Compound & Space group & Case & Functional & Remark & Result \\
\hline
Au$_2$PTe$_3$I$_2$ & #6 & - & PET-OMAD-S (machine-learned potential) & - & highest zone-centre vibration of the computed cell 279.5 cm⁻¹ \\
wurtzite CuCl & P63mc & (11-20) surface, 7.6 Å film & PBE+D3(BJ) & doubtful: it includes the strain energy of another functional's geometry & surface energy 0.22 J/m² \\
Fe$_3$Co$_2$ & - & (0001) thin film, thickness ≈ 8 Å, indexed as {111} in the underlying cubic cell, Pd substituted for the outermost Co & PBE & - & mean distance to the nearest neighbour 2.436 Å; height between the outermost atoms 7.554 Å; distance from a replaced site to the nearest atom of the rest of the film 2.504 Å \\
Y$_4$Sc$_8$In$_4$CN$_{15}$ & #42 & - & HSE06 & doubtful & largest spin moment on one atom 0.175 μB \\
BiSbSe$_3$ & #160 & two-dimensional structure, 3 ML & HSE06 & doubtful & ionization energy 5.44 eV \\
La2AgCuSe4 & Pma2 & - & r2SCAN+D4 & - & hole mass (harmonic mean over directions) 0.843 m_e \\
LaMnSi2 & Cmcm & (001) surface, 8.1 Å film & PBE & - & magnetic moment 0.58 μB per atom \\
HfTi$_2$GeO$_8$ & #21 & - & PBEsol & - & lattice constant a 5.359 Å; lattice constant b 9.819 Å; lattice constant c 5.369 Å; density 5.582 g/cm³; mean distance to the nearest neighbour 1.919 Å; mean distance from Ge to its 6 nearest neighbours 1.907 Å \\
TiSi3C4 & P3m1 & - & r2SCAN & - & lattice constant a 3.126 Å; lattice constant c 10.40 Å; density 3.398 g/cm³; mean distance to the nearest neighbour 1.906 Å; shortest distance between two atoms 1.879 Å \\
In3GaSe3S & P3m1 & Hg substituting for Ga, 1 in 4 & r2SCAN+D3(BJ) & doubtful: the moment doesn't fit the electron count, so bands are partly filled on this k-mesh & net spin moment of the cell 0.556 μB; largest spin moment on one atom 0.036 μB \\
HfZr$_2$Si$_3$N$_8$ & #1 & - & PET-OMAD-S (machine-learned potential) & - & shear modulus (Hill average) 76.16 GPa; Young's modulus (Hill average) 195.3 GPa; highest zone-centre vibration of the computed cell 881.8 cm⁻¹; energy of mixing from Zr3Si3N8 and Hf3Si3N8 in the R3 structure 0.577 meV/atom; Poisson's ratio (Hill average) 0.282; longitudinal speed of sound in a polycrystal 6.628 km/s \\
ordered Ga$_{0.5}$Al$_{0.5}$P (010) & #26 & 20.0 Å thick layer & PW91 & - & ionization energy 5.47 eV \\